Computed values

According to DFT (r2SCAN), MoTcRh₂ [I4̄m2, no. 119] has a formation energy of -0.1 eV atom⁻¹.
According to DFT (r2SCAN), Na₂PdCl₅ [P1̄, no. 2] has a formation energy of -1.3 eV atom⁻¹.
According to DFT (r2SCAN), ScFeC2 [P4/nmm] has a formation energy of -0.3 eV atom⁻¹.
According to DFT (LDA), YCuOSe [R-3m] has a formation energy of -2.1 eV atom⁻¹.
According to DFT (r2SCAN), LaFe4P12 [Im-3] has a formation energy of -0.6 eV atom⁻¹.
At the DFT (r2SCAN) level, UO2(SO4) [P42/m] shows a formation energy of -2.3 eV atom⁻¹. Experimentally, UO2(SO4) (β, P21/c) has a formation enthalpy of -1845.1 kJ/mol (298.15 K, solution calorimetry).
At the r2SCAN+rVV10 level, Li₂GaAlO₄ [Pc, no. 7] shows a formation energy of -2.6 eV atom⁻¹.
According to hybrid DFT (HSE06), Mg₂ZnPN [P4/mmm, no. 123] has a formation energy of -0.5 eV atom⁻¹.
According to r2SCAN+rVV10, Sr₃GeN [Cmcm, no. 63] has a formation energy of -0.7 eV atom⁻¹.
At the DFT (r2SCAN) level, ZrOsP [Pnma, no. 62] shows a formation energy of -1.0 eV atom⁻¹.
According to DFT (r2SCAN), Pt₂CuIn [I4/mmm, no. 139] has a formation energy of -0.4 eV atom⁻¹.
At the HSE06+D3 level, 3R-zirconium dichloride shows a formation energy of -1.9 eV atom⁻¹. Experiment gives ZrCl2 (phase not stated) a formation enthalpy of -120 kcal/mol (single crystal, 298.15 K).
At the rev-vdW-DF2 level, Pb2HgO2F2 [C2/m] shows a formation energy of -1.5 eV atom⁻¹.
At the DFT (r2SCAN) level, Na2TlAgF6 [R3] shows a formation energy of -2.2 eV atom⁻¹.
According to r2SCAN+U, Li₃MoO₄ [Pc, no. 7] has a formation energy of -2.2 eV atom⁻¹.
According to r2SCAN+rVV10, Na₃LuF₆ [Cm, no. 8] has a formation energy of -3.5 eV atom⁻¹.